Formula; Symmetry; Method; Remark; Enthalpy of mixing ΔH_mix from the Pm-3m end members AuCu3 and AuAg3 [meV atom⁻¹]
AgCu2Au; P4/mmm; EAM (force field); doubtful: the cell and its end members may not have kept one structure; 21.78